Computed values

PBEsol + Landauer transport predicts that the rocksalt-TaC(001)/fcc-Cu(111) interface (listed from the bottom up, matched at 5:9 surface cells, strained by up to 1%, each crystal's close-packed rows turned from the last one's by 16°) (remark: the same calculation in r2SCAN missed its lab check on sharp joins of pure metals; an idealized interface) has a Sharvin-corrected specific resistance of 1.37 fΩ m², a ⟨R⟩ for electrons incident from the bottom TaC of 54.9 %, an average probability that an electron coming from the upper Cu is reflected of 61.7 % and an area-normalized Landauer conductance of 0.4254 ×10¹⁵ S/m².
r2SCAN predicts that amorphous Ti37Al27C36 with one added Mo atom (relaxed from the largest voids, mean over sites) (remark: this method missed its lab check; a learned potential made the glass; single hops understate the barrier to diffusion) has a minimum single-hop barrier of 1.57 eV and a saddle-point solution energy of the lowest-barrier hop vs. bulk Mo of 1.87 eV.